First-principles data

- cubic Tl3VSe4 (space group I-43m), +4.5% equibiaxial strain in (111), other strain components zero: PBEsol static dielectric constant 28.4
- orthorhombic Cu2SiS2Te (space group Imm2), at p = 16 GPa: r2SCAN (remark: doubtful) static dielectric constant 10.7
- tetragonal ordered AlP0.4As0.6 (space group I-4m2), +2% equibiaxial strain in (110), other strain components zero: PBEsol static dielectric constant 11.5
- rhombohedral CsBrF2 (space group R-3m), under biaxial strain of -0.75% in the (0001) plane: r2SCAN static dielectric constant 6.6
- tetragonal tin(IV) oxide (space group I-4): r2SCAN static dielectric constant 5.1 [measured: SnO2 (P42/mnm): static permittivity 13 (298 K)]
- Rb4H2O2BrCl (space group Pm): PBEsol static dielectric constant 7.0
- rhombohedral ordered Mg0.4Zn0.6S0.2Te0.8 (space group R3m), under biaxial strain of +1.5% in the (11-20) plane: r2SCAN static dielectric constant 9.3
- trigonal Ba2Ca2O2SeTe (space group P3m1): r2SCAN static dielectric constant 10.5